Calculated properties

| Formula | Symmetry | Case | Theory | Remark | Result |
|---|---|---|---|---|---|
| Ba4Mg3Cd | P4/mmm, #123 | - | rMS-RPBEl | - | density of states within about 0.2 eV of the Fermi level 0.830 states/eV per atom |
| Ta6NiAs2 | P-62m, #189 | - | vdW-DF2 | - | density of states within about 0.2 eV of the Fermi level 0.792 states/eV per atom |
| PtRhNiAl3 | P4mm, #99 | uniaxial [110] strain of +2.4%, laterally clamped | HISS+SOC | - | density of states within about 0.2 eV of the Fermi level 0.229 states/eV per atom; energy relative to the unstrained cell 7.442 meV/atom; uniaxial stress, positive in tension 7.448 GPa |
| Ge7Si2C | R3m, #160 | - | WC | - | density of states within about 0.2 eV of the Fermi level 0.076 states/eV per atom |
| Al4N2AsSb | P3m1, #156 | external pressure of 20 GPa | r²SCAN | - | density of states within about 0.2 eV of the Fermi level 0.228 states/eV per atom |
| TaWIr6 | P-6m2, #187 | +2% biaxial (0001) strain at constant perpendicular cell length | GGA-PBEsol | - | density of states within about 0.2 eV of the Fermi level 0.467 states/eV per atom; energy relative to the unstrained cell 29.34 meV/atom; mean in-plane stress, positive in tension 15.61 GPa |
| ScRh4Ga3 | Pmmm, #47 | - | LDA (VWN) | - | density of states within about 0.2 eV of the Fermi level 0.315 states/eV per atom |
| Ti3Sn | Pm-3m, #221 | -0.8% biaxial strain parallel to (001) | vdW-DF2 | doubtful: the average over energy may be far from the value at the Fermi level itself, and can even change the other way | density of states within about 0.2 eV of the Fermi level 1.647 states/eV per atom |
| HfCdGa2 | P4/mmm, #123 | - | GGA-PBEsol | - | density of states within about 0.2 eV of the Fermi level 0.324 states/eV per atom; mean Fermi velocity 7.667 10⁵ m/s; shear modulus (Hill average) 52.46 GPa; Young's modulus (Hill average) 135.6 GPa; elastic constant C11 166.4 GPa; elastic constant C12 84.28 GPa |
| NbMoSnC | P-3m1, #164 | - | MS0 | - | density of states within about 0.2 eV of the Fermi level 0.531 states/eV per atom |
| Mo3Au | Pm-3n | - | GGA-PBEsol | - | density of states within about 0.2 eV of the Fermi level 0.747 states/eV per atom; shear modulus (Hill average) 79.92 GPa; Young's modulus (Hill average) 217.9 GPa; elastic constant C11 485.6 GPa; elastic constant C12 155.9 GPa; elastic constant C44 46.94 GPa |
| Si3Ge6C | R3m, #160 | ε_[0001] = -1%, uniaxial | r²SCAN | - | density of states within about 0.2 eV of the Fermi level 0.053 states/eV per atom; energy relative to the unstrained cell 1.266 meV/atom; uniaxial stress, positive in tension -1.972 GPa |
| SrPdAgAsSb | P4/nmm, #129 | - | r²SCAN | - | density of states within about 0.2 eV of the Fermi level 0.413 states/eV per atom |
| YPd2Al3 | P6/mmm, #191 | - | r²SCAN | - | density of states within about 0.2 eV of the Fermi level 0.397 states/eV per atom; shear modulus (Hill average) 71.37 GPa; Young's modulus (Hill average) 179.7 GPa; elastic constant C11 204.8 GPa; elastic constant C12 70.73 GPa; elastic constant C13 79.71 GPa |
| SrLaPt2P2 | P-3m1, #164 | +2% biaxial strain parallel to (0001) | HSE | - | density of states within about 0.2 eV of the Fermi level 0.159 states/eV per atom |
| Ca2Rh3P | R-3m, #166 | - | PBEsol+SOC | - | density of states within about 0.2 eV of the Fermi level 0.517 states/eV per atom |
| Mg5In | Amm2, #38 | - | r²SCAN+SOC | - | density of states within about 0.2 eV of the Fermi level 0.406 states/eV per atom |
| MoRh | P4/mmm, #123 | -2.4% biaxial strain parallel to (001) | DFT-LDA | - | density of states within about 0.2 eV of the Fermi level 0.572 states/eV per atom; mean Fermi velocity 7.027 10⁵ m/s |
| WSnPtS6 | P3m1, #156 | lattice parameters set to VSnPtS6 values | r²SCAN+rVV10 | - | density of states within about 0.2 eV of the Fermi level 0.178 states/eV per atom |
| CeAu6Si2 | P4/mmm, #123 | - | r²SCAN | doubtful | density of states within about 0.2 eV of the Fermi level 1.040 states/eV per atom |
| Co4Au5In | P4/mmm, #123 | lattice parameters set to Co4Pt5In values | GGA-PBEsol | - | density of states within about 0.2 eV of the Fermi level 1.050 states/eV per atom; spin polarisation near the Fermi level -69.45 %; largest spin moment on one atom 1.634 μB |
| Ti6O | P-31m, #162 | -3.6% biaxial (11-20) strain at constant perpendicular cell length | GGA-PBEsol | - | density of states within about 0.2 eV of the Fermi level 0.706 states/eV per atom; energy relative to the unstrained cell 43.32 meV/atom; mean in-plane stress, positive in tension -14.09 GPa |
| Sn5C2Ge3 | R3m | - | r²SCAN | - | density of states within about 0.2 eV of the Fermi level 0.139 states/eV per atom |
| Sc2InTe | R-3m, #166 | - | GGA-PBEsol | - | density of states within about 0.2 eV of the Fermi level 0.500 states/eV per atom; mean Fermi velocity 4.191 10⁵ m/s; shear modulus (Hill average) 29.54 GPa; Young's modulus (Hill average) 77.14 GPa; elastic constant C11 101.2 GPa; elastic constant C12 33.49 GPa |
| NbV2Sb | Ama2, #40 | - | HSE | - | density of states within about 0.2 eV of the Fermi level 0.272 states/eV per atom |
| PtZn2Ge | P63/mmc, #194 | +3% biaxial strain parallel to (0001) | GGA-PBEsol | - | density of states within about 0.2 eV of the Fermi level 0.185 states/eV per atom; energy relative to the unstrained cell 26.52 meV/atom; mean in-plane stress, positive in tension 8.467 GPa |
| Ta2GaSe2 | R-3m, #166 | -0.75% biaxial strain parallel to (0001) | OFR2 | - | density of states within about 0.2 eV of the Fermi level 0.445 states/eV per atom |
| Zr2Ir3CuSi4 | P-4m2, #115 | +3% biaxial (001) strain at constant perpendicular cell length | r²SCAN | - | density of states within about 0.2 eV of the Fermi level 0.418 states/eV per atom; energy relative to the unstrained cell 32.25 meV/atom; mean in-plane stress, positive in tension 10.41 GPa |
| Ga2Mg5Bi | I4/mmm, #139 | +1.6% biaxial (001) strain at constant perpendicular cell length | HSE | - | density of states within about 0.2 eV of the Fermi level 0.403 states/eV per atom |
| TiAg | Pm-3m | - | r²SCAN | - | density of states within about 0.2 eV of the Fermi level 0.760 states/eV per atom; mean Fermi velocity 3.760 10⁵ m/s; spin polarisation near the Fermi level 10.35 %; largest spin moment on one atom 0.922 μB |
| PdTe | P63mc, #186 | - | r²SCAN | - | density of states within about 0.2 eV of the Fermi level 0.817 states/eV per atom; mean Fermi velocity 5.576 10⁵ m/s; energy relative to the P63/mmc structure 201.4 meV/atom |
| Zr3Pd | Pm-3n, #223 | - | HSE | - | density of states within about 0.2 eV of the Fermi level 0.881 states/eV per atom; shear modulus (Hill average) 23.67 GPa; Young's modulus (Hill average) 66.65 GPa; elastic constant C11 187.9 GPa; elastic constant C12 87.34 GPa; elastic constant C44 13.53 GPa |